{"compound": "HgSbSe2", "space_group": "P3m1, No. 156", "method": "RPBE", "electronic DOS in a window of about ±0.2 eV centered on the Fermi energy [states/eV per atom]": 0.603, "mean Fermi velocity ⟨vF⟩ [10⁵ m/s]": 2.719}
{"compound": "TiSi2O6", "space_group": "C2, No. 5", "system": "biaxially strained by -2% in the (001) plane", "method": "DFT (PBE)", "lattice constant a [Å]": 9.269, "lattice parameter b [Å]": 4.942, "unit-cell edge length c [Å]": 5.778, "calculated density [g/cm³]": 2.510, "average nearest-neighbour interatomic distance [Å]": 1.649, "minimum first-shell distance around O [Å]": 1.627}
{"compound": "TaSiCSn", "space_group": "P3m1, No. 156", "method": "MACE-MPA-0 (machine-learned potential)", "remark": "without LO-TO splitting", "maximum zone-center phonon frequency (no LO-TO splitting) [1/cm]": 734}
{"compound": "Rb2K2Mn2O5", "space_group": "P21/c, No. 14", "method": "PBE+U", "formation energy [eV per atom]": -1.72}
{"compound": "YGaN2", "space_group": "Cm, No. 8", "system": "lattice fixed to that of InGaN2", "method": "DFT (PBEsol)", "electron band mass [m_0]": 0.27}
{"compound": "Ni3AgIn6", "space_group": "P3m1, No. 156", "system": "biaxially strained by -1.2% in the (11-20) plane", "method": "DFT (PBEsol)", "electronic DOS in a window of about ±0.2 eV centered on the Fermi energy [states/eV per atom]": 0.256, "⟨σ∥⟩ (tension positive) [GPa]": -2.287}
{"compound": "Li3Fe3PdO8", "space_group": "R-3m", "system": "+0.8% biaxial strain in the (0001) plane", "method": "DFT (LDA)", "magnetic moment [Bohr magnetons per atom]": 0.91}
{"compound": "Cd2Si2P3I3", "space_group": "Cm, No. 8", "system": "at 1 gigapascals", "method": "rev-vdW-DF2", "calculated energy gap [eV]": 0.00}
{"compound": "ordered Ge1.5Si1.5N4", "space_group": "P-6, No. 174", "system": "biaxially strained by -3% in the (0001) plane", "method": "PET-MAD-S 1.6+D3(BJ) (machine-learned potential)", "E(ε) − E(0) [meV per atom]": 30.91, "⟨σ∥⟩ (tension positive) [GPa]": -14.99}
{"compound": "MoSbBr", "space_group": "P-6m2", "system": "at 2 GPa", "method": "DFT (LDA)", "electronic DOS in a window of about ±0.2 eV centered on the Fermi energy [states/eV per atom]": 1.002}
{"compound": "wurtzite AlP", "space_group": "P63mc", "method": "GW (G0W0 from PBE)", "calculated minimum direct energy gap [eV]": 3.340, "measured": "AlP (zincblende, F-43m): smallest direct gap 3.62 eV (298 K)"}
{"compound": "InAl2As2P", "space_group": "P3m1, No. 156", "method": "DFT (PBEsol)", "stiffness matrix element C13 [GPa]": 38.13, "stiffness matrix element C33 [GPa]": 134.6, "stiffness matrix element C44 [GPa]": 32.05, "isotropic Poisson ratio (VRH)": 0.279, "HV (empirical estimate) [GPa]": 5.515, "polycrystalline P-wave velocity [km/s]": 5.393}
{"compound": "CaAu2In", "space_group": "Fm-3m, No. 225", "method": "DFT (PBE)", "lowest ω_opt(Γ) (< 0 if imaginary) [1/cm]": 53.87}
{"compound": "LuH3O3", "space_group": "P63, No. 173", "system": "biaxially strained by +1.5% in the (11-20) plane", "method": "DFT (PBE)", "calculated energy gap [eV]": 4.20}
{"compound": "titanium dioxide-B", "system": "biaxially strained by +2.4% in the (010) plane", "method": "DFT (PBEsol)", "E(ε) − E(0) [meV per atom]": 12.67, "⟨σ∥⟩ (tension positive) [GPa]": 7.050}
{"compound": "Ba5HoNi3Ag3", "space_group": "Pmc21, No. 26", "method": "DFT (PBE)", "remark": "4f levels left out", "calculated band gap on the k-point mesh, which may exceed the true gap (0 if below 0.1 eV) [eV]": 0.00}
{"compound": "Al3P5N8", "space_group": "Pmm2, No. 25", "method": "MACE-MPA-0 (machine-learned potential)", "remark": "doubtful: it includes the strain energy of another functional's geometry", "formation energy [eV per atom]": 0.03}
{"compound": "Sr2RuSnO6", "space_group": "P4/mmm, No. 123", "method": "DFT (PBEsol)", "remark": "doubtful", "formation energy [eV per atom]": -2.04}
{"compound": "Ga4TeSeS2", "space_group": "P3m1, No. 156", "method": "r2SCAN+D4", "electron band mass [m_0]": 0.17}
{"compound": "AlBNP", "space_group": "P3m1, No. 156", "method": "GW (G0W0 from PBE)", "calculated minimum direct energy gap [eV]": 2.337}
{"compound": "KTiS2", "space_group": "R-3m, No. 166", "method": "SCAN", "electronic DOS in a window of about ±0.2 eV centered on the Fermi energy [states/eV per atom]": 0.323, "mean Fermi velocity ⟨vF⟩ [10⁵ m/s]": 2.404, "spin polarisation in the vicinity of the Fermi level [%]": 98.53, "maximum site-projected spin moment [Bohr magnetons]": 0.743}
{"compound": "La2CoAlO6", "space_group": "P4/mmm, No. 123", "method": "DFT (PBEsol)", "electronic DOS in a window of about ±0.2 eV centered on the Fermi energy [states/eV per atom]": 0.373, "spin polarisation in the vicinity of the Fermi level [%]": -73.53}
{"compound": "KLi4NbO5", "space_group": "P-1, No. 2", "system": "biaxially strained by +1.5% in the (001) plane", "method": "DFT (PBEsol)", "V/N [Å³ per atom]": 11.0}
{"compound": "ordered W0.5Mo0.5Te2", "space_group": "P21/m, No. 11", "system": "uniaxial [010] strain of -2.4%", "method": "r2SCAN+D3(BJ)", "electronic DOS in a window of about ±0.4 eV centered on the Fermi energy [states/eV per atom]": 0.264, "E(ε) − E(0) [meV per atom]": 4.234, "uniaxial tensile stress (negative in compression) [GPa]": -2.212}
{"compound": "GaHO2", "system": "2D slab", "method": "PW91", "remark": "without LO-TO splitting", "maximum zone-center phonon frequency (no LO-TO splitting) [1/cm]": 1384}
{"compound": "BaSrPb2O6", "space_group": "Imm2, No. 44", "method": "WC", "electron band mass [m_0]": 0.44}
{"compound": "CSiO4", "space_group": "Cmmm, No. 65", "method": "DFT (PBE)", "remark": "doubtful: it relaxed to a cell whose proportions differ from the given one's by over 8%", "V/N [Å³ per atom]": 8.5}
{"compound": "RhCo2Al6", "space_group": "P4/mmm, No. 123", "system": "at 4 gigapascals", "method": "DFT (PBE)", "electronic DOS in a window of about ±0.2 eV centered on the Fermi energy [states/eV per atom]": 0.445}
{"compound": "PbNb2S6", "system": "2D slab", "method": "hybrid DFT (HSE06)", "calculated energy gap [eV]": 0.00}
{"compound": "ordered Sn0.2Si0.8", "space_group": "R3m, No. 160", "method": "PET-OMat-S (machine-learned potential)", "V/N [Å³ per atom]": 23.2}
{"compound": "In3PAs2", "space_group": "I-4m2", "method": "GFN1-xTB (tight binding)", "remark": "without LO-TO splitting", "maximum zone-center phonon frequency (no LO-TO splitting) [1/cm]": 331}
{"compound": "LaYRh6Sn4", "space_group": "P6/mmm, No. 191", "method": "vdW-DF2", "remark": "doubtful", "electronic DOS in a window of about ±0.4 eV centered on the Fermi energy [states/eV per atom]": 0.462}